First-principles data

Li4Mg2Cd2BiSb3 [Fmm2] / PET-MAD-S 1.6 (machine-learned potential) / G$_{H}$ 26.29 GPa / Young's modulus (Voigt–Reuss–Hill average) 64.36 GPa / highest zone-center phonon frequency of the computed cell 318.2 cm^-1 / energy of mixing ΔE$_{mix}$ (reference states: Li$_{2}$MgCdBi$_{2}$ and Li$_{2}$MgCdSb$_{2}$, both in space group P$\bar{4}$m2) -0.466 meV atom⁻¹ / VRH Poisson's ratio 0.224 / longitudinal acoustic velocity (polycrystalline average) 3.905 km s⁻¹
Pb2Sn2Se3Te [Cm] / DFT-PBEsol / G$_{H}$ 28.49 GPa / Young's modulus (Voigt–Reuss–Hill average) 71.61 GPa / highest zone-center phonon frequency of the computed cell 134.5 cm^-1 / VRH Poisson's ratio 0.257 / longitudinal acoustic velocity (polycrystalline average) 3.430 km s⁻¹ / polycrystalline shear wave velocity 1.962 km s⁻¹
monoclinic ZrWSn$_{2}$Se$_{8}$ [No. 12] / PET-MAD-S 1.6 (machine-learned potential) / G$_{H}$ 20.21 GPa / Young's modulus (Voigt–Reuss–Hill average) 50.40 GPa / highest zone-center phonon frequency of the computed cell 241.5 cm^-1 / VRH Poisson's ratio 0.247 / longitudinal acoustic velocity (polycrystalline average) 3.185 km s⁻¹ / polycrystalline shear wave velocity 1.846 km s⁻¹
monoclinic CuInO$_{2}$ [No. 12] / DFT-PBEsol (remark: doubtful: it relaxed to a cell whose proportions differ from the given one's by over 8%) / G$_{H}$ 36.85 GPa / Young's modulus (Voigt–Reuss–Hill average) 101.3 GPa / C11 177.5 GPa / C12 77.49 GPa / C13 108.7 GPa / C33 336.8 GPa
triclinic KB$_{3}$S$_{5}$ [No. 1] / MACE-MPA-0 (machine-learned potential) / G$_{H}$ 10.55 GPa / Young's modulus (Voigt–Reuss–Hill average) 27.91 GPa / VRH Poisson's ratio 0.323 / longitudinal acoustic velocity (polycrystalline average) 4.513 km s⁻¹ / polycrystalline shear wave velocity 2.307 km s⁻¹ / Debye characteristic temperature from elastic data 276.3 K
rhombohedral Ti$_{3}$Mo$_{3}$Au$_{2}$ [No. 155] / PET-MAD-S 1.6 (machine-learned potential) / G$_{H}$ 76.01 GPa / Young's modulus (Voigt–Reuss–Hill average) 199.6 GPa / C11 291.5 GPa / C12 134.7 GPa / C13 125.0 GPa / C33 251.5 GPa
ScTa5 [Cmmm] / PET-MAD-S 1.6 (machine-learned potential) / G$_{H}$ 31.23 GPa / Young's modulus (Voigt–Reuss–Hill average) 86.84 GPa / VRH Poisson's ratio 0.390 / longitudinal acoustic velocity (polycrystalline average) 3.511 km s⁻¹ / polycrystalline shear wave velocity 1.490 km s⁻¹ / Debye characteristic temperature from elastic data 189.0 K
NbAgCo2Ni2 [Imm2] / MACE-MPA-0 (machine-learned potential) / G$_{H}$ 89.21 GPa / Young's modulus (Voigt–Reuss–Hill average) 233.3 GPa / highest zone-center phonon frequency of the computed cell 316.0 cm^-1 / energy of mixing ΔE$_{mix}$ (reference states: NbAgCo$_{4}$ and NbAgNi$_{4}$, both in space group F$\bar{4}$3m) 12.94 meV atom⁻¹ / VRH Poisson's ratio 0.308 / longitudinal acoustic velocity (polycrystalline average) 5.853 km s⁻¹
trigonal Mn$_{2}$RuC$_{6}$As$_{6}$ [No. 162] / DFT-HSE06 / G$_{H}$ 5.72 GPa / Young's modulus (Voigt–Reuss–Hill average) 15.75 GPa / C11 37.72 GPa / C12 20.61 GPa / C13 14.82 GPa / C33 23.24 GPa
trigonal Rh$_{3}$P$_{3}$I$_{5}$Br [No. 157] / vdW-DF2 / G$_{H}$ 12.59 GPa / Young's modulus (Voigt–Reuss–Hill average) 33.08 GPa / C11 76.53 GPa / C12 24.17 GPa / C13 11.97 GPa / C33 37.30 GPa
hexagonal Ti$_{3}$C$_{2}$Ta [No. 194] / SevenNet-0 (machine-learned potential) / G$_{H}$ 58.12 GPa / Young's modulus (Voigt–Reuss–Hill average) 158.9 GPa / C11 337.6 GPa / C12 162.3 GPa / C13 132.0 GPa / C33 281.9 GPa
orthorhombic Hf$_{2}$NbCN$_{2}$ [No. 44] / SevenNet-l3i5 (machine-learned potential) / G$_{H}$ 125.4 GPa / Young's modulus (Voigt–Reuss–Hill average) 324.4 GPa / VRH Poisson's ratio 0.294 / longitudinal acoustic velocity (polycrystalline average) 6.077 km s⁻¹ / polycrystalline shear wave velocity 3.284 km s⁻¹ / Debye characteristic temperature from elastic data 481.1 K
tetragonal Ga$_{2}$S$_{5}$ [No. 87] / PET-MAD-S 1.6+D3(BJ) (machine-learned potential) / G$_{H}$ 31.79 GPa / Young's modulus (Voigt–Reuss–Hill average) 73.63 GPa / C11 80.10 GPa / C12 -6.73 GPa / C13 18.33 GPa / C33 121.1 GPa
rhombohedral ordered Cu$_{3}$Se$_{1.5}$S$_{0.5}$ [No. 146] / MACE-MPA-0 (machine-learned potential) / G$_{H}$ 20.28 GPa / Young's modulus (Voigt–Reuss–Hill average) 54.17 GPa / highest zone-center phonon frequency of the computed cell 240.9 cm^-1 / energy of mixing ΔE$_{mix}$ (reference states: Cu$_{3}$S$_{2}$ and Cu$_{3}$Se$_{2}$, both in space group R32) 3.148 meV atom⁻¹ / VRH Poisson's ratio 0.335 / longitudinal acoustic velocity (polycrystalline average) 3.593 km s⁻¹
monoclinic ordered AlSb$_{0.75}$As$_{0.25}$ [No. 4] / DFT-PBEsol / G$_{H}$ 32.31 GPa / Young's modulus (Voigt–Reuss–Hill average) 81.40 GPa / energy of mixing ΔE$_{mix}$ (reference states: AlAs and AlSb, both in space group Pa$\bar{3}$) 14.71 meV atom⁻¹ / VRH Poisson's ratio 0.260 / Vickers hardness predicted by an empirical model 4.879 GPa / longitudinal acoustic velocity (polycrystalline average) 4.671 km s⁻¹
tetragonal ordered Mg$_{0.25}$Hg$_{0.75}$Te [No. 121] / DFT-r2SCAN / G$_{H}$ 13.72 GPa / Young's modulus (Voigt–Reuss–Hill average) 36.86 GPa / C11 49.81 GPa / C12 34.07 GPa / C13 33.93 GPa
monoclinic Ag$_{2}$CdSiSeTe$_{3}$ [No. 8] / DFT-PBEsol / G$_{H}$ 14.88 GPa / Young's modulus (Voigt–Reuss–Hill average) 40.45 GPa / VRH Poisson's ratio 0.359 / longitudinal acoustic velocity (polycrystalline average) 3.404 km s⁻¹ / polycrystalline shear wave velocity 1.594 km s⁻¹
RbKGaF5 [Pmmm] / PET-MAD-S 1.6 (machine-learned potential) / G$_{H}$ 16.26 GPa / Young's modulus (Voigt–Reuss–Hill average) 41.28 GPa / VRH Poisson's ratio 0.269 / longitudinal acoustic velocity (polycrystalline average) 3.900 km s⁻¹ / polycrystalline shear wave velocity 2.192 km s⁻¹ / Debye characteristic temperature from elastic data 278.4 K
cubic V$_{6}$NiPt [No. 200] / PET-OMat-S (machine-learned potential) / G$_{H}$ 88.93 GPa / Young's modulus (Voigt–Reuss–Hill average) 232.3 GPa / C11 374.5 GPa / C12 111.8 GPa / C44 68.19 GPa / VRH Poisson's ratio 0.306
rhombohedral Cd$_{2}$Hg$_{3}$STe$_{4}$ [No. 160] / PET-MAD-S 1.6+D3(BJ) (machine-learned potential) / G$_{H}$ 10.05 GPa / Young's modulus (Voigt–Reuss–Hill average) 28.00 GPa / C11 62.02 GPa / C12 34.89 GPa / C13 31.61 GPa / C33 71.98 GPa
tetragonal Rb$_{2}$HgF$_{5}$ [No. 123] / PET-MAD-S 1.6 (machine-learned potential) / G$_{H}$ 6.03 GPa / Young's modulus (Voigt–Reuss–Hill average) 16.45 GPa / C11 31.83 GPa / C12 5.37 GPa / C13 13.21 GPa / C33 71.49 GPa
orthorhombic CdZn$_{4}$Se$_{3}$Te$_{2}$ [No. 44] / Stillinger-Weber (force field) / G$_{H}$ 28.80 GPa / Young's modulus (Voigt–Reuss–Hill average) 75.50 GPa / VRH Poisson's ratio 0.311 / longitudinal acoustic velocity (polycrystalline average) 4.350 km s⁻¹ / polycrystalline shear wave velocity 2.280 km s⁻¹ / Debye characteristic temperature from elastic data 256.4 K
hexagonal Ta$_{4}$InGeN$_{2}$ [No. 187] / PET-OMat-S (machine-learned potential) / G$_{H}$ 72.51 GPa / Young's modulus (Voigt–Reuss–Hill average) 188.8 GPa / C11 216.0 GPa / C12 85.89 GPa / C13 151.9 GPa / C33 291.9 GPa
rhombohedral InGa$_{5}$Al$_{2}$Sb$_{8}$ [No. 160] / DFT-PBEsol / G$_{H}$ 28.17 GPa / Young's modulus (Voigt–Reuss–Hill average) 71.24 GPa / C11 91.80 GPa / C12 31.86 GPa / C13 26.75 GPa / C33 99.51 GPa
Mg2HgSSe2 [P3m1] / SevenNet-0 (machine-learned potential) / G$_{H}$ 12.40 GPa / Young's modulus (Voigt–Reuss–Hill average) 33.99 GPa / C11 65.81 GPa / C12 34.39 GPa / C13 29.82 GPa / C33 74.74 GPa
monoclinic ordered Pd$_{5}$Zn$_{0.5}$Hg$_{0.5}$ [No. 12] / MACE-MPA-0 (machine-learned potential) / G$_{H}$ 41.62 GPa / Young's modulus (Voigt–Reuss–Hill average) 113.8 GPa / highest zone-center phonon frequency of the computed cell 198.2 cm^-1 / energy of mixing ΔE$_{mix}$ (reference states: Pd$_{5}$Zn and Pd$_{5}$Hg, both in space group C2/m) 0.911 meV atom⁻¹ / VRH Poisson's ratio 0.367 / longitudinal acoustic velocity (polycrystalline average) 4.122 km s⁻¹
Na3VS3Se [R3m] / DFT-PBEsol / G$_{H}$ 3.54 GPa / Young's modulus (Voigt–Reuss–Hill average) 9.40 GPa / C11 14.63 GPa / C12 5.96 GPa / C13 7.91 GPa
hexagonal TiHfCAs [No. 187] / PET-OMat-S (machine-learned potential) / G$_{H}$ 104.0 GPa / Young's modulus (Voigt–Reuss–Hill average) 258.3 GPa / C11 266.5 GPa / C12 97.78 GPa / C13 118.2 GPa / C33 303.2 GPa
monoclinic Ge$_{2}$O$_{3}$ [No. 14] / MACE-MPA-0 (machine-learned potential) / G$_{H}$ 52.01 GPa / Young's modulus (Voigt–Reuss–Hill average) 132.4 GPa / VRH Poisson's ratio 0.273 / longitudinal acoustic velocity (polycrystalline average) 5.491 km s⁻¹ / polycrystalline shear wave velocity 3.067 km s⁻¹ / Debye characteristic temperature from elastic data 448.9 K
hexagonal ScTiIr [No. 189] / PET-OMAD-S (machine-learned potential) / G$_{H}$ 37.54 GPa / Young's modulus (Voigt–Reuss–Hill average) 103.0 GPa / C11 178.7 GPa / C12 124.7 GPa / C13 103.7 GPa / C33 191.4 GPa
BaAuH3 [R3m] / DFT (LDA) / G$_{H}$ 19.68 GPa / Young's modulus (Voigt–Reuss–Hill average) 49.90 GPa / C11 83.90 GPa / C12 31.15 GPa / C13 15.18 GPa
tetragonal LaRuZnB$_{2}$ [No. 119] / PET-OMat-S (machine-learned potential) / G$_{H}$ 57.85 GPa / Young's modulus (Voigt–Reuss–Hill average) 148.2 GPa / C11 198.9 GPa / C12 83.52 GPa / C13 80.36 GPa / C33 141.5 GPa